First-principles data

crystal  symmetry  theory  result
cubic LiInRh4O8  #216  r²SCAN  average on-site force constant of Li 44 N/m; average on-site force constant of In 253 N/m; average on-site force constant of Rh 508 N/m; average on-site force constant of O 234 N/m
cubic Na8TiAs4  #227  r²SCAN  average on-site force constant of Na 33 N/m; average on-site force constant of Ti 206 N/m; average on-site force constant of As 87 N/m
Li4Be3(PO4)3Cl  P-43n  r²SCAN  average on-site force constant of Li 61 N/m; average on-site force constant of Be 270 N/m; average on-site force constant of P 1075 N/m; average on-site force constant of O 388 N/m; average on-site force constant of Cl 45 N/m
Sb8Se3S9  P-1  r²SCAN+rVV10  average on-site force constant of Sb 108 N/m; average on-site force constant of Se 99 N/m; average on-site force constant of S 93 N/m
tetragonal Ga2SbP  #122  r²SCAN  average on-site force constant of Ga 145 N/m; average on-site force constant of Sb 165 N/m; average on-site force constant of P 182 N/m
monoclinic AgCuGa2Te2Se2  #5  r²SCAN+rVV10  average on-site force constant of Ag 59 N/m; average on-site force constant of Cu 60 N/m; average on-site force constant of Ga 135 N/m; average on-site force constant of Te 137 N/m; average on-site force constant of Se 126 N/m
orthorhombic YPdGa  #62  r²SCAN  average on-site force constant of Y 91 N/m; average on-site force constant of Pd 89 N/m; average on-site force constant of Ga 101 N/m
pyrochlore calcium pyrotantalate  -  r²SCAN  average on-site force constant of Ca 101 N/m; average on-site force constant of Ta 484 N/m; average on-site force constant of O 216 N/m
Pb3O4  Pbam  r²SCAN  average on-site force constant of Pb 179 N/m; average on-site force constant of O 124 N/m
triclinic Mg2InMoO6  #1  r²SCAN+U  average on-site force constant of Mg 166 N/m; average on-site force constant of In 271 N/m; average on-site force constant of Mo 515 N/m; average on-site force constant of O 207 N/m
orthorhombic CsBi2CuS4  #36  r²SCAN+rVV10  average on-site force constant of Cs 39 N/m; average on-site force constant of Bi 87 N/m; average on-site force constant of Cu 59 N/m; average on-site force constant of S 81 N/m
HfSnS4  P2/m  r²SCAN+rVV10  average on-site force constant of Hf 158 N/m; average on-site force constant of Sn 171 N/m; average on-site force constant of S 126 N/m
orthorhombic potassium monofluorophosphate (K2PO3F)  #62  r²SCAN  average on-site force constant of K 41 N/m; average on-site force constant of P 1050 N/m; average on-site force constant of O 341 N/m; average on-site force constant of F 165 N/m
monoclinic Mn2TaS6  #12  r²SCAN+rVV10  average on-site force constant of Mn 175 N/m; average on-site force constant of Ta 181 N/m; average on-site force constant of S 137 N/m
CdI2-type cobalt(II) iodide  -  r²SCAN+U+rVV10  average on-site force constant of Co 67 N/m; average on-site force constant of I 65 N/m
rhombohedral ZnPdF6  #148  r²SCAN  average on-site force constant of Zn 165 N/m; average on-site force constant of Pd 753 N/m; average on-site force constant of F 151 N/m
SiPN3  Cc  r²SCAN  average on-site force constant of Si 613 N/m; average on-site force constant of P 778 N/m; average on-site force constant of N 487 N/m
BaCoRhO6  P1  r²SCAN+U  average on-site force constant of Ba 78 N/m; average on-site force constant of Co 474 N/m; average on-site force constant of Rh 575 N/m; average on-site force constant of O 206 N/m
Hg2CdSe2S  Cmc21  r²SCAN+rVV10  average on-site force constant of Hg 67 N/m; average on-site force constant of Cd 90 N/m; average on-site force constant of Se 112 N/m; average on-site force constant of S 117 N/m
phase Egg (AlSiO3(OH))  -  r²SCAN  average on-site force constant of Al 350 N/m; average on-site force constant of H 218 N/m; average on-site force constant of Si 532 N/m; average on-site force constant of O 372 N/m
Ba4CaCu3O9  Pm-3n  r²SCAN  average on-site force constant of Ba 93 N/m; average on-site force constant of Ca 183 N/m; average on-site force constant of Cu 294 N/m; average on-site force constant of O 134 N/m
monoclinic SrCu(TeO3)2  #15  r²SCAN  average on-site force constant of Sr 84 N/m; average on-site force constant of Cu 228 N/m; average on-site force constant of Te 516 N/m; average on-site force constant of O 207 N/m
monoclinic CaMoN3  #12  r²SCAN  average on-site force constant of Ca 105 N/m; average on-site force constant of Mo 561 N/m; average on-site force constant of N 264 N/m
monoclinic Ca2CrNbO6  #14  r²SCAN+U  average on-site force constant of Ca 119 N/m; average on-site force constant of Cr 351 N/m; average on-site force constant of Nb 481 N/m; average on-site force constant of O 203 N/m